Crystal; Space group; System; Functional; Remark; CQ(⁹¹Zr) [MHz]
monoclinic ZrO2; P21/c; F on O's site, charge 0, spin 1/2, on the O site with 3 Zr at a mean 2.09 Å, about C1 symmetry, nucleus: Zr with 7 O at 2.06 to 2.29 Å, 5.73 Å from the atom with the most spin; DD-PBE0 on HSE06 geometries; not checked against measurements; -24.3